Simulation summary

| crystal | space group | theory | bulk modulus [GPa] |
|---|---|---|---|
| La2C2Se | C2/c | DFT (r2SCAN) | 74 |